| Crystal | Space group | Case | Functional | Remark | Formation energy [eV/atom] | experimental value |
|---|---|---|---|---|---|---|
| LaAu<sub>6</sub> intermetallic | #15 | - | OFR2 | doubtful: it includes the strain energy of another functional's geometry | -0.47 | - |
| magnesium palladium boride (Mg<sub>2</sub>Pd<sub>6</sub>B) | #225 | - | optB86b-vdW | doubtful: it includes the strain energy of another functional's geometry | -0.59 | - |
| Cl<sub>8</sub>Ge<sub>3</sub> | #14 | - | DFT (LDA) | doubtful: it includes the strain energy of another functional's geometry | -0.91 | - |
| magnesium copper titanium sulfide (MgCu<sub>2</sub>TiS<sub>4</sub>) | #82 | - | DFT (r2SCAN) | - | -1.08 | - |
| AsCsNa<sub>4</sub>PRb | #5 | - | hybrid DFT (HSE06) | - | -0.37 | - |
| Pt4Au5 | I4/mmm | - | AM05 | doubtful: it includes the strain energy of another functional's geometry | 0.08 | - |
| AgZnPO4 | I-4 | - | DFT (LDA) | doubtful: it includes the strain energy of another functional's geometry | -1.76 | - |
| Zr<sub>3</sub>Au<sub>2</sub>Zn<sub>4</sub> intermetallic | #12 | - | BEEF-vdW | doubtful: it includes the strain energy of another functional's geometry | -0.35 | - |
| SSe<sub>4</sub>Sr<sub>5</sub> | #139 | - | hybrid DFT (HSE06) | - | -2.27 | - |
| tin telluride (SnTe<sub>3</sub>) | #129 | - | DFT (LDA) | doubtful: it includes the strain energy of another functional's geometry | -0.12 | - |
| Ag<sub>6</sub>GeO<sub>8</sub>S | #141 | - | DFT (PBEsol) | - | -0.75 | - |
| AsCrTe | #29 | - | DFT (PBEsol) | - | -0.10 | - |
| tin mercury sulfide (SnHgS<sub>2</sub>) | #2 | - | r2SCAN+SOC | doubtful: it includes the strain energy of another functional's geometry | -0.31 | - |
| AlInO3 | C2/m | - | MACE-MPA-0 (machine-learned potential) | - | -2.42 | - |
| NbPt<sub>3</sub>Al<sub>2</sub> intermetallic | #123 | - | r2SCAN+SOC | doubtful: it includes the strain energy of another functional's geometry | -0.88 | - |
| AgAu<sub>3</sub>Ca<sub>2</sub>Ge<sub>2</sub>S<sub>4</sub>Se<sub>4</sub> | #3 | - | hybrid DFT (HSE06) | - | -0.72 | - |
| InPd<sub>4</sub>Bi<sub>3</sub> intermetallic | #44 | - | hybrid DFT (HSE06) | - | -0.49 | - |
| ZrTi3Ta4Ge4 | Amm2 | - | DFT (r2SCAN) | - | -0.56 | - |
| molybdenum chromium ruthenium nitride (Mo<sub>2</sub>CrRuN<sub>4</sub>) | #156 | - | hybrid DFT (HSE06) | doubtful: it includes the strain energy of another functional's geometry | 0.02 | - |
| PSb<sub>5</sub>Y<sub>6</sub> | #12 | - | PET-OMat-S (machine-learned potential) | - | -1.22 | - |
| CaSeTeY | #160 | - | PET-OMAD-S (machine-learned potential) | - | -1.71 | - |
| barium magnesium bismuth hydride (BaMgBiH) | #129 | - | MACE-MPA-0 (machine-learned potential) | - | -0.64 | - |
| Ag<sub>3</sub>Cd<sub>2</sub>CuGe<sub>2</sub>S<sub>4</sub>Se<sub>4</sub> | #5 | - | DFT (PBEsol) | - | -0.31 | - |
| titanium zinc antimonide (Ti<sub>5</sub>ZnSb<sub>2</sub>) | #140 | - | PET-OMAD-S (machine-learned potential) | - | -0.49 | - |
| Ru<sub>4</sub>CuAl<sub>5</sub> intermetallic | #123 | - | BEEF-vdW | doubtful: it includes the strain energy of another functional's geometry | -0.61 | - |
| Yb2AgAuIn4 | Amm2 | - | PET-OMat-S (machine-learned potential) | - | -0.39 | - |
| BaMg<sub>2</sub>AgGa intermetallic | #107 | - | DFT (r2SCAN) | - | -0.28 | - |
| titanium tin platinum selenide (Ti<sub>2</sub>SnPtSe<sub>8</sub>) | #12 | freestanding sheet, 1L nanosheet | r2SCAN+D3(BJ) | - | -0.72 | - |
| Mg<sub>6</sub>Pt<sub>5</sub>Ag intermetallic | #10 | - | BLYP | doubtful: it includes the strain energy of another functional's geometry | -0.89 | - |
| lead magnesium selenide (Pb<sub>4</sub>MgSe<sub>5</sub>) | #79 | - | WC | doubtful: it includes the strain energy of another functional's geometry | -0.72 | - |
| mercury selenide (HgSe) | #62 | - | HSE06+D3(BJ) | doubtful: it includes the strain energy of another functional's geometry | -0.22 | HgSe (cubic, F-43m): formation enthalpy -59 kJ/mol |
| sodium vanadium bromide (Na<sub>3</sub>VBr<sub>6</sub>) | #5 | - | DFT (r2SCAN) | - | -1.64 | - |